DFT results

r2SCAN+rVV10 predicts that BaCd₂As₂ (#194) has an energy relative to competing phases of 20 meV/atom.